HSE06-D3(BJ)//r²SCAN+rVV10 gives the reaction N-H* + N-Si(NH2)3* → (N)2Si(NH2)2* + NH3 (condensation; following N-H* + SiCl4 → N-SiCl3* + HCl and then N-SiCl3* + NH3 → N-SiCl2(NH2)* + HCl and then N-SiCl2(NH2)* + NH3 → N-SiCl(NH2)2* + HCl and then N-SiCl(NH2)2* + NH3 → N-Si(NH2)3* + HCl; the grafted Si is bonded to one NH of the surface) on β-Si3N4(0001) (NH2: 6.0/nm², NH: 6.0/nm²) (1.50 nm² cell) (remark: not checked against measurements; a higher saddle may lie on the way) an activation barrier of 2.09 eV. r²SCAN+rVV10 predicts that the reaction NH* → N* + H* (decomposition of an adsorbed fragment; the group's H moves to a surface Ge atom that is bonded to its site) bridging neighbouring atoms of two dimers in one row (Si and Si) on otherwise clean Si0.5Ge0.5(001)-2×1, strained to the lattice of Si (−2.0%) (2.36 nm² cell) (remark: this method missed its lab check on barriers; one random arrangement of the alloy; the surface rearranged as it relaxed) has an activation barrier of 2.04 eV and a reverse barrier of 1.42 eV. r²SCAN+rVV10 predicts that the etch step (*Ge)GeH2(OH) + HCl(g) → *GeH + GeH2Cl(OH)(g) (HCl breaking the last Ge-Ge back bond) on (111)-oriented germanium in which every top surface atom carries one H atom (1.25 nm² cell) (remark: this method missed its lab check on barriers) has an activation barrier (from the adsorbed state) of 1.56 eV, a transition-state energy (relative to the separated reactants) of 1.15 eV and a reverse barrier (from the adsorbed products) of 1.58 eV. HSE06-D3(BJ)//r²SCAN+rVV10 gives the reaction Zr-O-H* + LaCp3 → Zr-O-La(C5H5)2* + CpH (next cycle's ligand exchange; following O-H* + ZrCl4 → O-ZrCl3* + HCl and then O-ZrCl3* + H2O → O-ZrCl2(OH)* + HCl and then O-ZrCl2(OH)* + H2O → O-ZrCl(OH)2* + HCl and then O-ZrCl(OH)2* + H2O → O-Zr(OH)3* + HCl; the grafted Zr is bonded to one O and one OH of the surface) on (101) surface of α-cristobalite SiO2 with 4.9 Q³ silanols per nm² (1.63 nm² cell) (remark: r2SCAN+rVV10 missed its lab check on barriers) an activation barrier (from the adsorbed state) of 0.75 eV, a transition-state energy (relative to the separated reactants) of -0.79 eV, a reverse barrier (from the adsorbed products) of 0.63 eV and an overall barrier (largest rise from any state to a later one, desorption included) of 0.87 eV. HSE06-D3(BJ)//r²SCAN+rVV10 with a CCSD(T) cluster correction predicts that the reaction GeH3(g) + H* → GeH4(g) (abstraction by a radical) at a surface Si atom on hydrogen-terminated Si(111) surface (1.15 nm² cell) (remark: r2SCAN+rVV10 missed its lab check on barriers; a barrierless path may exist) has an activation barrier (from the adsorbed state) of 0.20 eV, a transition-state energy (relative to the separated reactants) of -0.07 eV, a reverse barrier (from the adsorbed products) of 0.40 eV and an overall barrier (largest rise from any state to a later one, desorption included) of 0.20 eV.